First-principles data

r2SCAN+rVV10//rev-vdW-DF2 run on N2* → 2 N* on Ru(10-15) (remark: not checked against measurements) finished: reaction energy at infinite separation of the adsorbed species = -1.38 eV
HSE06-D3(BJ)//r2SCAN+rVV10 run on FeCl2(10-14) surface, reaction Fe* + 2 Cl* → Fe vacancy + FeCl2(g) at a top Fe atom (originally bonded to 5 Cl), 1.50 nm^2 surface supercell (remark: not checked against measurements; includes a rearrangement of the surface; the vacancy's form may be peculiar to r2SCAN+rVV10) finished: E_des of the etch product = 3.52 eV
PBEsol on r2SCAN geometries run on Si(110), with one H on each top Si atom, then modified (added H: 4.8 per nm²), recoil ejection of SiH3 from the surface, whole SiH3 group kicked along the outward surface normal, 1 Si–Si bond to the surface, group's Si atom 0.97 Å below the topmost atom, 1.25 nm² cell, 0 K (remark: the same calculation in r2SCAN missed its lab check on differences between elements' cohesive energies) finished: unrelaxed binding energy of SiH3 (cost of removal as a neutral unit, all atoms fixed) = 3.05 eV
HSE06 on r2SCAN geometries run on amorphous oxide with a metal composition of In:Ga:Zn = 2:3:1, O atom (bonded to 2 In and 2 Ga at 1.90 to 2.37 Å), defect-free, melt-quenched sample 2 (remark: such values missed their lab check; a learned potential made the glass) finished: ¹⁷O C_Q = -2.95 MHz
HSE06-D3(BJ)//r2SCAN+rVV10 run on β-Si3N4 (0001) slab with 6.0 surface NH2 and 6.0 surface NH per square nanometer, etch step (*N)2SiF2 + H2(g) → (*N)SiHF2 + *NH (H2 breaking the Si-N back bond; once the site has reacted with 1 HF; the site also has a dative bond to *NH2), 1.50 nm^2 surface supercell (remark: r2SCAN+rVV10 missed its lab check on barriers; other bonds change too) finished: reverse activation energy = 1.58 eV
ωB97M-V with measured sublimation enthalpies run on the reaction 3 MoO2Cl2(g) → Mo(s) + 2 MoOCl3(g) + 2 O2(g) (remark: this method missed its lab check) finished: heat of reaction at 298 K (ΔH) = 8.11 eV
LAK + Boltzmann transport with a constant mean free path run on tetragonal BaPd2P4 [I4/mmm, No. 139], r2SCAN-relaxed structure (remark: the same calculation in r2SCAN missed its lab check) finished: ordinary RH (B ∥ a, B → 0, 295 K) = 14.2 ×10⁻¹⁰ m³/C, weak-field ordinary Hall constant at 295 K for a c-axis field (positive if hole-like) = 24.7 ×10⁻¹⁰ m³/C, orientationally averaged weak-field ordinary Hall coefficient at 295 K = 17.7 ×10⁻¹⁰ m³/C
CCSD(T)//ωB97X-D3(BJ) run on the gas-phase dissociative ionization e⁻ + CHFI → CFI + H⁺ + 2 e⁻ (remark: not checked against measurements) finished: thermodynamic threshold (T = 0 K) = 16.90 eV